DFT results

| Formula | Space group | Functional | Result |
|---|---|---|---|
| YCoNiB2 | I-4m2 | r²SCAN | average QTAIM charge of Y 1.77 e; average QTAIM charge of Co -0.17 e; average QTAIM charge of Ni -0.23 e; average QTAIM charge of B -0.69 e |
| CoMnN2 | I-42d | r²SCAN | cobalt site moment 2.06 μB; manganese site moment -2.22 μB; nitrogen site moment 0.18 μB |
| Sr2GeP2 | P21/c | HSE06 | theoretical E_gap 1.03 eV |
| BaSrH2Cl2 | P4mm | r²SCAN | Sr quadrupolar coupling magnitude 5.09 MHz; highest ν_NQR(Sr) 0.848 MHz; electric field gradient V_zz at H -0.012 ×10²¹ V/m²; H quadrupolar asymmetry parameter η_Q 0.26; H quadrupolar coupling magnitude 0.0009 MHz; highest ν_NQR(H) 0.0007 MHz |
| PtN2S2 | C2/m | r²SCAN+rVV10 shifted to the HSE06 gap | RI (λ = 589 nm, ⊥ ab plane) 2.46; refractive index n_b at 589 nm 3.26; refractive index for 589 nm light polarised parallel to the a-axis 3.29 |
| CsPbVI6 | P1 | r²SCAN+U+rVV10 | magnetic polarization J 0.064 T |
| AgBiVO5 | C2/c | r²SCAN | occupation n_3d per V atom 3.0; V 3d-band center vs. E_F (occupied states) -4.35 eV; occupation n_2p per O atom 4.9; O 2p-band center vs. E_F (occupied states) -3.43 eV |
| ZrCuAgZn | F-43m | r²SCAN | Re ε_r at 633 nm wavelength -1.1; imaginary permittivity ε″ at 633 nm 12 |
| K4PaPu3S8 | R-3m | r²SCAN+rVV10 | density of states at the Fermi level 0.64 per eV per atom |
| PrCo3Ga2 | P6/mmm | r²SCAN | Pr-5d N(E_F) per eV per Pr atom 0.39; Co-3d N(E_F) per eV per Co atom 0.84; Ga-4s N(E_F) per eV per Ga atom 0.021; Ga-4p N(E_F) per eV per Ga atom 0.28 |
| CeZrF7 | P21 | r²SCAN+U shifted to the HSE06 gap | refractive index in the long-wavelength limit 1.46; high-frequency dielectric constant ε_∞ 2.12; index of refraction n for 589 nm light 1.46; zero-frequency electronic birefringence Δn(0) 0.012; birefringence (λ = 589 nm) 0.013; Abbe coefficient 83 |
| Ti3TaTe8 | R-3m | r²SCAN+rVV10 | modulus of rigidity 17.6 GPa; Young modulus 44.3 GPa; Poisson coefficient 0.26; density ρ 6.62 g/cm³; incompressibility K 28.4 GPa; A_U 2.6 |